DFT results

crystal & symmetry & system & functional & remark & result \\
\hline
In4BAs2PSb2 & Cm, #8 & -1.6% (001) biaxial strain & r2SCAN & - & atomic volume 26 A^3/atom \\
LaAuGe2 & R-3m, #166 & - & r2SCAN & doubtful & direction-averaged Drude plasma frequency 3.128 eV; intraband plasma energy for polarisation parallel to the basal plane 3.296 eV; Drude plasma frequency for light polarized along c 2.762 eV \\
InAl & C2/m & - & HSE06 & doubtful: it relaxed to a cell whose proportions differ from the given one's by over 8% & calculated bandgap 0.0 eV \\
Ti3ZnAl2 & Cmmm, #65 & - & HSE12s & - & lowest zone-centre optic mode frequency (negative when imaginary) 165.0 cm^-1 \\
LiHfIrSn & F-43m & - & PET-MAD-S 1.6+D3(BJ) (machine-learned potential) & - & polycrystalline P-wave velocity 4.210 km/s; isotropic aggregate VS 2.199 km/s; θD^el 288.2 K \\
SnSi3 & R-3m, #166 & - & GFN1-xTB (tight binding) & - & atomic volume 24 A^3/atom \\
Sn3CGe2 & I-4m2, #119 & - & PBEsol & - & atomic volume 24 A^3/atom \\
TaRuAs & F-43m, #216 & - & r2SCAN & without LO-TO splitting & highest-frequency Γ mode without LO–TO splitting 244 cm^-1 \\
Sn2O3 & P21/c, #14 & - & PBEsol & - & static dielectric constant 21 \\
AlGaSe5 & I-4, #82 & - & vdW-DF-C09 & - & θD^el 255.4 K \\
YFeB2O6 & R-3, #148 & - & PBEsol & not the ground state & atomic volume 10 A^3/atom \\
MgScCuP2 & P3m1, #156 & - & rev-vdW-DF2 & - & density of states within about 0.2 eV of the Fermi energy 0.078 states/eV per atom \\